Within Eliashberg theory (on r2SCAN's linear response, with PBEsol's spin-orbit correction), TaNi3 in Pmmn is found to have a Sommerfeld constant from r2SCAN with any spin-orbit coupling correction included of 6.46 mJ/(mol K²), an anisotropic Migdal–Eliashberg critical temperature Tc (r²SCAN, SOC-corrected where applicable) of 0.0 K, a total EPC strength of 0.24, an isotropic Eliashberg Tc of 0.0 K, an electron–phonon coupling constant times mean square phonon energy (r2SCAN, including any spin–orbit correction) of 115 meV² and a logarithmic average phonon frequency ω_log in r2SCAN, including any spin-orbit correction of 19.2 meV.